Simulation summary

With HSE06, we obtain for a tellurium dopant on a silicon site (Te_Si) in FeSi-type ruthenium monosilicide a nearest-neighbour Te–Ru distance, charge state +2 of 2.45 Å, a magnitude of the Te displacement from its lattice site for defect charge +2 of 0.05 Å, a nearest-neighbour Te–Ru distance, charge state +1 of 2.47 Å, a magnitude of the Te displacement from its lattice site for defect charge +1 of 0.01 Å, a nearest-neighbour Te–Ru distance, charge state 0 of 2.48 Å and a magnitude of the Te displacement from its lattice site for defect charge 0 of 0.02 Å.